DFT results

compound & symmetry & theory & result \\
\hline
triclinic C$_4$H$_6$CdO$_6$ & P$\bar{1}$ & r2SCAN+rVV10 shifted to the HSE06 gap & n$_∞$ 1.67; electronic dielectric constant 2.80; n(589 nm) 1.70; long-wavelength birefringence 0.313; Δn at 589 nm 0.344; Abbe no. 31 \\
TiFeAl2 & F-43m & r2SCAN meta-GGA & B/G ratio 1.77; speed of longitudinal sound waves 6.35 km/s; shear sound velocity 3.61 km/s; v$_m$ 4.01 km/s; Debye temperature (Θ$_D$) 498 K; κ$_{ph}$,min 1.3 W m⁻¹ K⁻¹ \\
monoclinic C$_{16}$H$_{12}$BClN$_2$ & P2$_1$ & r2SCAN+rVV10 & energy offset between the first and second valence bands 0.00 eV \\
CuZr6N4 & Cmcm & r2SCAN meta-GGA & hyperbolic spectral bandwidth Δ(ħω) 0.00 eV; average interband ε₂ between 800 and 2500 nm 37 \\